Calculated properties

| compound | symmetry | system | functional | remark | ionization energy [eV] |
|---|---|---|---|---|---|
| Sb<sub>2</sub>S<sub>2</sub>Te | #160 | freestanding sheet, 2 ML | r2SCAN | doubtful | 4.39 |
| SrGe<sub>2</sub>As<sub>2</sub> | #166 | freestanding sheet, 2 ML | MGGAC | - | 4.36 |
| Hf3Ti2S4Se6 | - | sheet | rMS-RPBEl | - | 5.67 |
| RbTlS(110) slab | #12 | thickness t = 16.8 Å | r2SCAN | - | 3.81 |
| AlCl3 | - | substitutional Pb on the Al site (PbAl) in a sheet, 1/8 substitution | PBEsol | - | 6.70 |
| ZnTiO<sub>3</sub>(010) slab | #2 | thickness t = 9.7 Å | HSE06 | - | 8.28 |
| LiInI<sub>4</sub>O<sub>12</sub> | - | freestanding sheet | r2SCAN-L | - | 7.02 |
| Be<sub>2</sub>HgZnTe<sub>4</sub>(11-20) slab | #156 | thickness t = 10.4 Å | PBEsol | - | 5.04 |
| pyrophyllite dehydroxylate (Al<sub>2</sub>Si<sub>4</sub>O<sub>11</sub>) | - | freestanding sheet, 2 ML | TASK | - | 7.27 |
| In<sub>3</sub>GaPAs<sub>3</sub>(11-20) slab | #156 | thickness t = 4.2 Å | HISS | - | 6.12 |
| WSTe | Pmma | sheet, 1 layer | HSE06+D3 | - | 5.27 |
| PbO<sub>2</sub>(001) slab | #62 | thickness t = 14.1 Å | r2SCAN | doubtful: the cells may differ in a second way, such as a distortion that only some of them made, so their differences needn't come from the stated change | 8.16 |
| In<sub>2</sub>Ga<sub>2</sub>STe<sub>5</sub>(010) slab | #8 | thickness t = 8.3 Å | HSE06 | - | 5.92 |
| NbCoTe<sub>2</sub> | #156 | freestanding sheet, number of layers: 1 | r2SCAN+D3(BJ) | doubtful | 4.93 |
| In<sub>3</sub>Al<sub>2</sub>N<sub>3</sub>P<sub>2</sub>(010) slab | #8 | thickness t = 5.4 Å | HSE06 | - | 5.49 |
| Sr<sub>2</sub>CeO<sub>4</sub>(100) slab | #55 | thickness t = 6.1 Å | sX-LDA | - | 5.72 |
| In<sub>4</sub>NP<sub>3</sub>(11-20) slab | #156 | thickness t = 8.0 Å | PBEsol+D3 | - | 5.25 |
| BiIn<sub>2</sub>GaS<sub>6</sub>(010) slab | #11 | thickness t = 3.8 Å | HSE06 | - | 7.08 |
| monoclinic ZnMoO<sub>4</sub>(110) slab | - | thickness t = 10.8 Å | revTPSS | - | 8.05 |
| LiRhS<sub>2</sub>(10-10) slab | #164 | thickness t = 6.2 Å | r2SCAN | - | 5.82 |
| Sr<sub>3</sub>Cu<sub>2</sub>O<sub>5</sub>(010) slab | #71 | thickness t = 3.9 Å | GAM | - | 3.67 |
| BaSO<sub>4</sub>(100) slab | #62 | thickness t = 4.4 Å | PBEsol | - | 6.69 |
| BaCdOPo(11-20) slab | #186 | thickness t = 8.9 Å | HSE06 | - | 5.02 |
| In<sub>2</sub>SSe<sub>2</sub> | - | Se-site As (site 1 of 2) in a sheet, 1 of 8 replaced | PBEsol | doubtful | 5.62 |
| BaAlSnH | - | (11-20)-oriented slab, film thickness ~11 Å, plane indexed on the ordered lattice, Cl replacing the outermost H atoms | PBEsol | - | 4.15 |
| NaC | Immm | (010) surface, 13.5 Å film | HLE17 | - | 6.38 |
| Na<sub>2</sub>LiCoH<sub>6</sub>(110) slab | #225 | thickness t = 9.9 Å | SOGGA | - | 4.26 |
| NaSrBi | - | (10-10)-oriented slab, film thickness ~7 Å, plane indexed on the ordered lattice, Ba replacing the outermost Sr atoms | HISS+SOC | - | 2.71 |
| ScTaS<sub>4</sub> | #10 | freestanding sheet, 2 ML | rev-vdW-DF2 | - | 6.19 |
| Ba2InPbP | P21/m | (010) surface, 4.7 Å film | HSEsol | doubtful: this k-mesh is coarse for a metal | 2.52 |
| Li<sub>2</sub>WO<sub>4</sub>-IV(100) slab | #15 | thickness t = 9.8 Å | PBEsol | - | 5.81 |
| CsMoO<sub>3</sub>(110) slab | #11 | thickness t = 8.0 Å | r2SCAN+rVV10 | - | 3.67 |